With r2SCAN+rVV10, we obtain for K3O(N3) (P4/mbm) a heat of formation of -0.6 eV per atom.
With DFT-r2SCAN, we obtain for Zr3Ti2Ge3C (P63/mcm, No. 193) a volumetric mass density of 6.77 g/cm³, an E_compound − E_competing phases of -10 meV atom⁻¹, an atomization energy per atom of 6.02 eV per atom and a Fermi-level density of states of 0.61 per eV per atom.